Calculated properties

[PBE0-D3(BJ)] the gas-phase reaction AuMe3(N2) → AuMe3 + N2: initial-state Au-N bond length for the ligand that is lost = 2.133 Å, cumulative Wiberg-Mayer bond order of the leaving ligand to the remaining fragment = 0.23, relaxed force constant of the bond that breaks = 72 N/m, net Bader charge on the leaving group in the reactant = 0.02 e, electronic dissociation energy to unrelaxed fragments = 47 kJ mol⁻¹
[PBE0-D3(BJ)] gas-phase reaction AuCl(NMe3) → AuCl + NMe3: initial-state Au-N bond length for the ligand that is lost = 2.095 Å, cumulative Wiberg-Mayer bond order of the leaving ligand to the remaining fragment = 0.35, relaxed force constant of the bond that breaks = 185 N/m, net Bader charge on the leaving group in the reactant = 0.24 e, electronic dissociation energy to unrelaxed fragments = 211 kJ mol⁻¹